DFT results

cubic ScCoPdGa in No. 216 by DFT-r2SCAN → mean Bader effective charge Q_B of Sc 1.55 e, mean Bader effective charge Q_B of Co -0.40 e, mean Bader effective charge Q_B of Pd -1.14 e, mean Bader effective charge Q_B of Ga -0.01 e
triclinic Na₂NiVS₄ in No. 2 by DFT-r2SCAN → mean Bader effective charge Q_B of Na 0.88 e, mean Bader effective charge Q_B of Ni 0.54 e, mean Bader effective charge Q_B of V 1.53 e, mean Bader effective charge Q_B of S -0.96 e
tetragonal Sr₂SnBi₄ in No. 139 by r2SCAN+rVV10 → mean Bader effective charge Q_B of Sr 1.36 e, mean Bader effective charge Q_B of Sn -0.36 e, mean Bader effective charge Q_B of Bi -0.59 e
Dy5Tl3 in I4/mcm by DFT-r2SCAN → mean Bader effective charge Q_B of Dy 1.27 e, mean Bader effective charge Q_B of Tl -2.07 e
Ta2TeSe8 in I422 by r2SCAN+rVV10 → mean Bader effective charge Q_B of Ta 1.73 e, mean Bader effective charge Q_B of Te -0.04 e, mean Bader effective charge Q_B of Se -0.43 e
triclinic C₁₂H₁₀Cl₂NNaO₅ in No. 2 by r2SCAN+rVV10 → mean Bader effective charge Q_B of Na 0.89 e, mean Bader effective charge Q_B of C 0.40 e, mean Bader effective charge Q_B of O -1.24 e, mean Bader effective charge Q_B of N -1.38 e, mean Bader effective charge Q_B of H 0.25 e, mean Bader effective charge Q_B of Cl -0.28 e
cubic Sc₁₂Co₆Si in No. 204 by DFT-r2SCAN → mean Bader effective charge Q_B of Co -1.89 e, mean Bader effective charge Q_B of Si -2.49 e
monoclinic Co₄RhPt₃ in No. 12 by DFT-r2SCAN → mean Bader effective charge Q_B of Co 0.36 e, mean Bader effective charge Q_B of Rh -0.03 e, mean Bader effective charge Q_B of Pt -0.46 e
monoclinic Ba₂Pd₆AuSb in No. 12 by DFT-r2SCAN → mean Bader effective charge Q_B of Ba 1.35 e, mean Bader effective charge Q_B of Pd -0.40 e, mean Bader effective charge Q_B of Au -0.56 e, mean Bader effective charge Q_B of Sb 0.27 e
orthorhombic Ca₂AgSi₃ in No. 69 by DFT-r2SCAN → mean Bader effective charge Q_B of Ca 1.42 e, mean Bader effective charge Q_B of Ag -0.80 e, mean Bader effective charge Q_B of Si -0.68 e
hexagonal FeCo₅ in No. 189 by DFT-r2SCAN → mean Bader effective charge Q_B of Fe 0.26 e, mean Bader effective charge Q_B of Co -0.05 e
Sr2Pt3Ga4Ge in P-4m2 by DFT-r2SCAN → mean Bader effective charge Q_B of Sr 1.43 e, mean Bader effective charge Q_B of Pt -1.35 e, mean Bader effective charge Q_B of Ga 0.39 e, mean Bader effective charge Q_B of Ge -0.39 e
Ba2Pd2Bi3 in Cmcm by r2SCAN+rVV10 → mean Bader effective charge Q_B of Ba 1.21 e, mean Bader effective charge Q_B of Pd -0.49 e, mean Bader effective charge Q_B of Bi -0.48 e
monoclinic K₃Lu(PO₄)₂ (potassium lutetium double phosphate) in No. 11 by DFT-r2SCAN → mean Bader effective charge Q_B of K 0.86 e, mean Bader effective charge Q_B of Lu 2.32 e, mean Bader effective charge Q_B of P 3.86 e, mean Bader effective charge Q_B of O -1.58 e
tetragonal TaNi₂Ru in No. 139 by DFT-r2SCAN → mean Bader effective charge Q_B of Ta 1.34 e, mean Bader effective charge Q_B of Ni -0.34 e, mean Bader effective charge Q_B of Ru -0.67 e
orthorhombic Sc₃In in No. 59 by DFT-r2SCAN → mean Bader effective charge Q_B of Sc 0.80 e, mean Bader effective charge Q_B of In -2.39 e